{"formula": "Y2GaAlO6", "sg": "R3", "xc": "r²SCAN+rVV10", "remark": "doubtful", "hole effective mass (harmonic mean over directions) [m₀]": 1.149}
{"formula": "gallium telluride", "case": "sheet, strained +1% along both in-plane axes", "xc": "PBEsol", "hole effective mass (harmonic mean over directions) [m₀]": 1.774, "E_strain [meV/atom]": 1.388, "mean in-plane 2D stress (positive = tensile) [N/m]": 0.728}